Computed values

[HSE06@PBE] ZnGaPS (R3m), (11-20) face, d_slab = 5.7 Å: calculated direct band gap = 2.022 eV
[PBE0] willemite-II Si3N4 (I-43d), Bi substituting for Si, 1 in 12 (remark: doubtful: the moment doesn't fit the electron count, so bands are partly filled on this k-mesh): calculated widest DOS gap near the Fermi level EF = 1.751 eV, calculated HOMO-LUMO energy gap ΔEHL = 0.000 eV, net μ_spin per cell = 0.743 μ_B, largest local magnetic moment (spin contribution) = 0.116 μ_B; vs measured: undoped Si3N4 (amorphous): band gap = 5.0 eV (stoichiometric)
[DFT-PBE] Ba₂Sr₂MoRuO₈ (Amm2): incompressibility = 120 GPa
[DFT-PBE] RhSi (P2₁/c), (010) face, d_slab = 9.2 Å: DOS near EF (about ±0.2 eV) = 0.312 states/eV per atom
[DFT-PBE] ZnSe (P6₄22), neutral Se self-interstitial (Seᵢ), 24 atoms/cell: largest atomic shift in the host crystal = 1.189 Å
[DFT-PBEsol] Rb₂SbCl₆ (Fm-3m), (111) face, d_slab = 5.8 Å: γ_surf = 0.06 J m⁻²
[DFT-PBEsol] TaWC (P3m1), O dopant on a C site (O(C)), site fraction 1/9: DOS near EF (about ±0.4 eV) = 0.393 states/eV per atom
[DFT (r2SCAN)] rutile GeO2 (P42/mnm), (100) surface, 8.9 Å film: ionization potential (IP) = 8.86 eV